crystal & space group & case & method & remark & volume [Å³/atom] \\
\hline
Sb4S4BrI3 & Pm & +0.5% uniaxial strain along [001] & PBE+D3(BJ) & - & 28.3 \\
ordered Zr0.5Ti0.5Si2 & F222 & +2% uniaxial strain along [001] & DFT-PBEsol & - & 15.3 \\
GeSiCSn & P3m1 & -2% biaxial strain in the (0001) plane & MACE-MPA-0 (machine-learned potential) & - & 18.2 \\
Ba2MnCrO6 & P4/mmm & - & CHGNet 0.3.0 (machine-learned potential) & not the ground state & 13.0 \\